{"compound": "MgMnSe2", "space_group": "P4/nmm", "system": "2 + 2 superlattice", "method": "PET-OMat-S (machine-learned potential)", "remark": "not the ground state", "atomic volume [A^3/atom]": 20.7}
{"compound": "ZrScCu2Si2", "space_group": "P2_1/m, No. 11", "system": "1 + 1 superlattice", "method": "TM", "remark": "doubtful: it includes the strain energy of another functional's geometry", "E_f [eV atom⁻¹]": -0.74}